Calculated properties

## Ba3Ag4Ge2 (No. 12)
DFT (r2SCAN) results
elastic stiffness C46: 0.6 GPa

## Ag2ZnAl3 (No. 194)
DFT (r2SCAN) results
elastic stiffness C11: 122 GPa
elastic stiffness C12: 88.7 GPa
elastic stiffness C13: 65.6 GPa
elastic stiffness C33: 193 GPa
elastic stiffness C44: 25.0 GPa

## Bi4O7 (No. 2)
DFT (r2SCAN) results
elastic stiffness C11: 145 GPa
elastic stiffness C12: 37.3 GPa
elastic stiffness C13: 53.4 GPa
elastic stiffness C22: 114 GPa
elastic stiffness C23: 63.2 GPa
elastic stiffness C33: 177 GPa

## Sc6GeSb2Se3 (No. 12)
DFT (r2SCAN) results
elastic stiffness C11: 152 GPa
elastic stiffness C12: 34.1 GPa
elastic stiffness C13: 33.5 GPa
elastic stiffness C22: 138 GPa
elastic stiffness C23: 60.3 GPa
elastic stiffness C33: 138 GPa

## Na4CoO4 (No. 2)
r2SCAN+U results
elastic stiffness C45: 0.7 GPa
elastic stiffness C46: 4.8 GPa
elastic stiffness C56: -1.8 GPa

## C16H20CuN4O6 (No. 2)
r2SCAN+rVV10 results
elastic stiffness C44: 9.9 GPa
elastic stiffness C55: 28.9 GPa
elastic stiffness C66: 7.8 GPa
elastic stiffness C14: 3.5 GPa
elastic stiffness C15: -14.7 GPa
elastic stiffness C16: -3.0 GPa

## Bi4(P2Se6)3 (No. 2)
r2SCAN+rVV10 results
elastic stiffness C45: -1.3 GPa
elastic stiffness C46: -0.3 GPa
elastic stiffness C56: 1.8 GPa

## LaNi4Sn12 (No. 204)
DFT (r2SCAN) results
elastic stiffness C11: 149 GPa
elastic stiffness C12: 46.5 GPa
elastic stiffness C44: 22.9 GPa

## Zr2NbTe6 (No. 12)
r2SCAN+rVV10 results
elastic stiffness C46: 10.3 GPa

## Pb6Se5 (C2/m)
r2SCAN+rVV10 results
elastic stiffness C11: 67.9 GPa
elastic stiffness C12: 19.2 GPa
elastic stiffness C13: 36.2 GPa
elastic stiffness C22: 66.4 GPa
elastic stiffness C23: 37.4 GPa
elastic stiffness C33: 56.3 GPa

## La2PdCu3 (No. 69)
DFT (r2SCAN) results
elastic stiffness C11: 85.5 GPa
elastic stiffness C12: 55.8 GPa
elastic stiffness C13: 55.3 GPa
elastic stiffness C22: 113 GPa
elastic stiffness C23: 94.4 GPa
elastic stiffness C33: 115 GPa

## ordered Sr0.25Ca0.75Si (No. 25)
DFT (r2SCAN) results
elastic stiffness C11: 119 GPa
elastic stiffness C12: 29.0 GPa
elastic stiffness C13: 27.4 GPa
elastic stiffness C22: 98.9 GPa
elastic stiffness C23: 31.6 GPa
elastic stiffness C33: 87.4 GPa

## Ni3Sn (Pmmn)
DFT (r2SCAN) results
elastic stiffness C44: 74.3 GPa
elastic stiffness C55: 45.3 GPa
elastic stiffness C66: 72.3 GPa

## La2Sc2BiSb (No. 107)
r2SCAN+rVV10 results
elastic stiffness C11: 95.5 GPa
elastic stiffness C12: 47.7 GPa
elastic stiffness C13: 42.0 GPa
elastic stiffness C33: 105 GPa
elastic stiffness C44: 29.5 GPa
elastic stiffness C66: 58.4 GPa

## LaBi3Ti3O12 (No. 7)
DFT (r2SCAN) results
elastic stiffness C11: 132 GPa
elastic stiffness C12: 67.7 GPa
elastic stiffness C13: 54.1 GPa
elastic stiffness C22: 213 GPa
elastic stiffness C23: 25.7 GPa
elastic stiffness C33: 188 GPa

## MgAg2Zn2 (No. 12)
DFT (r2SCAN) results
elastic stiffness C46: 1.1 GPa

## CaSnSe2 (No. 129)
r2SCAN+rVV10 results
elastic stiffness C11: 92.3 GPa
elastic stiffness C12: 46.6 GPa
elastic stiffness C13: 13.9 GPa
elastic stiffness C33: 127 GPa
elastic stiffness C44: 18.2 GPa
elastic stiffness C66: 57.3 GPa

## VCoRuIr (No. 47)
DFT (r2SCAN) results
elastic stiffness C44: 221 GPa
elastic stiffness C55: 205 GPa
elastic stiffness C66: 204 GPa

## InSbS4 (No. 74)
DFT (r2SCAN) results
elastic stiffness C11: 99.0 GPa
elastic stiffness C12: 13.5 GPa
elastic stiffness C13: 28.4 GPa
elastic stiffness C22: 68.6 GPa
elastic stiffness C23: 29.6 GPa
elastic stiffness C33: 63.0 GPa

## DyWO4Cl (No. 12)
DFT (r2SCAN) results
elastic stiffness C11: 156 GPa
elastic stiffness C12: 44.0 GPa
elastic stiffness C13: 68.9 GPa
elastic stiffness C22: 167 GPa
elastic stiffness C23: 27.6 GPa
elastic stiffness C33: 125 GPa

## Ca4InSnN2 (Amm2)
DFT (r2SCAN) results
elastic stiffness C44: 25.5 GPa
elastic stiffness C55: 50.7 GPa
elastic stiffness C66: 35.6 GPa

## La2FeGe4 (No. 38)
DFT (r2SCAN) results
elastic stiffness C11: 148 GPa
elastic stiffness C12: 35.1 GPa
elastic stiffness C13: 58.0 GPa
elastic stiffness C22: 138 GPa
elastic stiffness C23: 52.8 GPa
elastic stiffness C33: 99.3 GPa

## TiNb2 (C2/m)
DFT (r2SCAN) results
remark: elastically unstable
elastic stiffness C46: -12.7 GPa

## PdPb2 (No. 140)
DFT (r2SCAN) results
elastic stiffness C11: 112 GPa
elastic stiffness C12: 59.1 GPa
elastic stiffness C13: 56.0 GPa
elastic stiffness C33: 104 GPa
elastic stiffness C44: 13.4 GPa
elastic stiffness C66: 23.1 GPa

## CaY2Co4Ga2 (No. 12)
DFT (r2SCAN) results
elastic stiffness C46: 6.3 GPa

## Cu3Au2Al2 (No. 12)
DFT (r2SCAN) results
elastic stiffness C44: 71.1 GPa
elastic stiffness C55: 49.9 GPa
elastic stiffness C66: 78.9 GPa
elastic stiffness C15: 3.0 GPa
elastic stiffness C25: -2.0 GPa
elastic stiffness C35: -4.9 GPa

## SrRuO3 (No. 194)
DFT (r2SCAN) results
elastic stiffness C11: 210 GPa
elastic stiffness C12: 92.5 GPa
elastic stiffness C13: 88.1 GPa
elastic stiffness C33: 242 GPa
elastic stiffness C44: 38.5 GPa

## La2Ni2Ag3 (No. 12)
DFT (r2SCAN) results
elastic stiffness C11: 100 GPa
elastic stiffness C12: 65.1 GPa
elastic stiffness C13: 54.8 GPa
elastic stiffness C22: 103 GPa
elastic stiffness C23: 69.8 GPa
elastic stiffness C33: 109 GPa

## Ca2ZnSbAs (P21/m)
r2SCAN+rVV10 results
elastic stiffness C44: 25.9 GPa
elastic stiffness C55: 7.2 GPa
elastic stiffness C66: 28.9 GPa
elastic stiffness C15: 10.9 GPa
elastic stiffness C25: 1.3 GPa
elastic stiffness C35: -4.6 GPa

## SrCaMnGaO5 (No. 5)
r2SCAN+U results
elastic stiffness C11: 204 GPa
elastic stiffness C12: 90.0 GPa
elastic stiffness C13: 102 GPa
elastic stiffness C22: 231 GPa
elastic stiffness C23: 76.1 GPa
elastic stiffness C33: 217 GPa

## Ti4MoIr3 (No. 139)
DFT (r2SCAN) results
elastic stiffness C11: 363 GPa
elastic stiffness C12: 163 GPa
elastic stiffness C13: 152 GPa
elastic stiffness C33: 419 GPa
elastic stiffness C44: 97.8 GPa
elastic stiffness C66: 39.4 GPa

## C7H9CuNO7P2 (No. 2)
r2SCAN+rVV10 results
elastic stiffness C24: -0.8 GPa
elastic stiffness C25: -5.8 GPa
elastic stiffness C26: 9.6 GPa
elastic stiffness C34: 9.5 GPa
elastic stiffness C35: -2.2 GPa
elastic stiffness C36: 4.3 GPa